| crystal | symmetry | case | theory | result |
|---|---|---|---|---|
| Ir6Zn3Al2Ga | Immm, #71 | strained +2.4% in shear between [001] and [010] | DFT-LDA | electronic density of states near the Fermi level (within about 0.4 eV) 0.317 states/eV per atom |
| BaSrS2O8 | R-3, #148 | at 15 GPa | GGA-PBEsol | computed energy band gap 6.74 eV |